Computed values

According to HSE06, a complex of a substitutional Ga impurity at the Si site and a C interstitial (Ga$_{\mathrm{Si}}$–C$_{\mathrm{i}}$) in 4H-carborundum (P6$_3$mc) (4H polytype, charge 0, spin 1/2, on the quasi-cubic site of Si, about Cs symmetry, nucleus: Si with 5 C at 1.84 to 1.98 Å, 1.97 Å from the atom with the most spin) has a net spin on the atom (in its Voronoi cell) of 0.046 electrons, a net s spin on the atom (in its PAW sphere) of -0.004 electrons, a net p spin on the atom (in its PAW sphere) of -0.007 electrons and a net d spin on the atom (in its PAW sphere) of 0.032 electrons.